* PbRh<sub>2</sub>Th<sub>2</sub> [P4/mbm]: DFT-r2SCAN volume 23.3 Å³ per atom
* N<sub>2</sub>NbSc (10-14) [R-3m]: DFT-PBE workfunction 2.70 eV